Simulation summary

compound, case, theory, remark, electric quadrupole interaction constant C_Q(⁶⁷Zn) [MHz]
amorphous InGaZnO4 (cooled at 3 K/ps), "Zn atom (bonded to 3 O at 1.88 to 1.95 Å), defect-free, quenched sample 6", HSE06 on r2SCAN geometries, such values missed their lab check; a learned potential made the glass, 54.0